Calculated properties

According to PBE0-D3(BJ)/SMD//B3LYP-D4, Si-N bond breaking by F⁻(aq) in SiCN modeled as a Si(NH2)3-N(CH3)2 cluster (3 additional explicit water molecules, 1 M etchant, associative mechanism) (remark: this method missed its lab check) has a Gibbs free energy of the reactant complex relative to the separated reactants at 25 °C of 25.5 kJ/mol, an activation free energy from the separated reactants to the first transition state (Si–F bond formation) at 25 °C of 74.3 kJ/mol, a G_rel of the 1st intermediate (adduct, T = 25 °C, referenced to separated reactants) of 55.3 kJ/mol, a ΔG(IM2) relative to isolated reactants (adduct, T = 25 °C) of 36.5 kJ/mol, a free energy at 25 °C of the third activated complex (cleavage of the Si-N bond) with the separated reactants taken as zero of 54.0 kJ/mol and a Gibbs energy ΔG of the post-reactive complex relative to the reactants at infinite separation (25 °C) of -4.3 kJ/mol.